First-principles data

| compound | space group | theory | result |
|---|---|---|---|
| Ag2TeSe2S | Cc | r2SCAN+rVV10 | electron effective mass along an axis tilted 4 degrees from [101] 0.24 mₑ; electron mass parallel to the b-axis 0.56 mₑ; electron effective mass along an axis tilted 6 degrees from [10−1] 1.4 mₑ |
| MnNpO5Pb | P-1 | r2SCAN+U | electron effective mass along an axis tilted 3 degrees from [111] 1.4 mₑ; electron effective mass along an axis tilted 15 degrees from [1−10] 14 mₑ; electron effective mass along an axis tilted 13 degrees from [11−1] 28 mₑ |
| F6NaTl2Y | C2/m | DFT-r2SCAN | effective mass of electrons normal to the (100) plane 0.29 mₑ; electron mass parallel to the b-axis 0.78 mₑ; electron effective mass along the c axis 0.79 mₑ |
| O8PuRb3Y3 | R-3m | DFT-r2SCAN | in-plane (ab) electron effective mass 5.2 mₑ |
| AgMnO8Se2 | P-1 | DFT-r2SCAN | electron effective mass along an axis tilted 13 degrees from [011] 6.6 mₑ; mn* at 10° to the bc-plane normal 19 mₑ; electron effective mass along an axis tilted 29 degrees from [11−1] 38 mₑ |
| Al2I8Mg | C2/m | r2SCAN+rVV10 | mn* at 3° to the bc-plane normal 0.43 mₑ; electron mass parallel to the b-axis 0.56 mₑ; effective mass mn* for electrons 3° away from the c axis 2.2 mₑ |
| Ba3CeNi2O8 | P-3m1 | r2SCAN+U | in-plane (ab) electron effective mass 3.5 mₑ; electron effective mass along the c axis 13 mₑ |
| C8H12ClCu | P-1 | r2SCAN+rVV10 | electron effective mass along an axis tilted 28 degrees from [101] 1.5 mₑ; electron effective mass along an axis tilted 13 degrees from [10−1] 7.2 mₑ; me* at 8° from the (010) plane normal 19 mₑ |
| CsNiPS4 | I4/mcm | r2SCAN+rVV10 | in-plane (ab) electron effective mass 1.3 mₑ; electron effective mass along the c axis 1.0 mₑ |
| Cr12Ga2Mg3Se24 | I-4m2 | DFT-r2SCAN | in-plane (ab) electron effective mass 0.32 mₑ; electron effective mass along the c axis 0.47 mₑ |
| AlAsS4 | I222 | r2SCAN+rVV10 | electron effective mass along the c axis 0.72 mₑ; electron mass parallel to the b-axis 0.96 mₑ; a-axis electron effective mass 1.9 mₑ |
| Br6LiTcTl | P-31c | r2SCAN+rVV10 | in-plane (ab) electron effective mass 4.8 mₑ; electron effective mass along the c axis 6.7 mₑ |
| CoGaO6W | P42nm | r2SCAN+U | in-plane (ab) electron effective mass 1.1 mₑ; electron effective mass along the c axis 2.2 mₑ |
| Cr2NbO9Sr3 | P-3m1 | r2SCAN+U | in-plane (ab) electron effective mass 8.2 mₑ; electron effective mass along the c axis 3.4 mₑ |
| zinc bichromate | P21 | DFT-r2SCAN | mn* at 12° to the bc-plane normal 6.7 mₑ; electron mass parallel to the b-axis 7.8 mₑ; effective mass mn* for electrons 12° away from the c axis 26 mₑ |
| F6HfSr | P21/c | DFT-r2SCAN | mn* at 14° to the bc-plane normal 1.2 mₑ; electron mass parallel to the b-axis 1.3 mₑ; effective mass mn* for electrons 14° away from the c axis 1.4 mₑ |
| Ag2F2GeO2 | C2/m | DFT-r2SCAN | effective mass mn* for electrons 14° away from the c axis 0.27 mₑ; electron mass parallel to the b-axis 0.36 mₑ; mn* at 14° to the bc-plane normal 0.46 mₑ |
| C12H11BrO4S | P-1 | r2SCAN+rVV10 | electron effective mass along an axis tilted 9 degrees from [10−1] 2.6 mₑ; electron effective mass along an axis tilted 15 degrees from [101] 3.4 mₑ; me* at 14° from b 6.7 mₑ |
| AuBr5Cs2 | I4mm | r2SCAN+rVV10 | in-plane (ab) electron effective mass 2.2 mₑ; electron effective mass along the c axis 37 mₑ |
| CoIrO6Sr2 | P-1 | r2SCAN+U | electron effective mass along an axis tilted 17 degrees from [11−1] 1.3 mₑ; electron effective mass along an axis tilted 20 degrees from [1−1−1] 2.1 mₑ; electron effective mass along an axis tilted 15 degrees from [1−11] 3.3 mₑ |
| CaCd2O4Rb2 | C2/m | DFT-r2SCAN | electron effective mass me* at 20° from the (001) normal 0.28 mₑ; electron mass 20° off the a-axis 0.62 mₑ; electron mass parallel to the b-axis 0.70 mₑ |
| Cl2O3Si2 | R-3 | r2SCAN+rVV10 | in-plane (ab) electron effective mass 0.62 mₑ; electron effective mass along the c axis 0.61 mₑ |
| Cl9Cs3In2 | R-3c | r2SCAN+rVV10 | in-plane (ab) electron effective mass 0.52 mₑ; electron effective mass along the c axis 1.1 mₑ |
| (NH4)2C8O4F4 | C2/m | r2SCAN+rVV10 | electron effective mass along the c axis 2.1 mₑ; electron mass parallel to the b-axis 6.3 mₑ; effective mass of electrons normal to the (100) plane 33 mₑ |
| Mn3O7Zn | R-3 | r2SCAN+U+rVV10 | in-plane (ab) electron effective mass 1.5 mₑ; electron effective mass along the c axis 2.1 mₑ |
| C4H7I2NS2 | Cc | r2SCAN+rVV10 | effective mass mn* for electrons 9° away from the c axis 7.0 mₑ; electron mass parallel to the b-axis 14 mₑ; mn* at 9° to the bc-plane normal 39 mₑ |
| C6H8Mn3O10P2 | P21/c | r2SCAN+rVV10 | effective mass mn* for electrons 5° away from the c axis 1.8 mₑ; electron mass parallel to the b-axis 2.1 mₑ; mn* at 5° to the bc-plane normal 2.1 mₑ |
| Au2F6Pd | P-1 | r2SCAN+rVV10 | electron effective mass along an axis tilted 3 degrees from [1−1−1] 0.76 mₑ; me* at 25° from the (010) plane normal 3.2 mₑ; electron effective mass along an axis tilted 23 degrees from [101] 12 mₑ |
| C16H22La2O14P4 | P-1 | r2SCAN+rVV10 | electron mass 2° off the a-axis 1.5 mₑ; me* at 14° from b 18 mₑ |
| C13H11ClO4 | P-1 | r2SCAN+rVV10 | a-axis electron effective mass 1.4 mₑ; me* at 4° from the (010) plane normal 7.7 mₑ; electron effective mass me* at 3° from the (001) normal 27 mₑ |
| CuRhSe2 | P21/m | DFT-r2SCAN | electron effective mass me* at 12° from the (001) normal 0.26 mₑ; electron mass parallel to the b-axis 0.31 mₑ; electron mass 12° off the a-axis 0.37 mₑ |
| C12H4B2Br2Cl4 | C2/c | r2SCAN+rVV10 | electron mass parallel to the b-axis 2.8 mₑ; electron effective mass along the c axis 10 mₑ |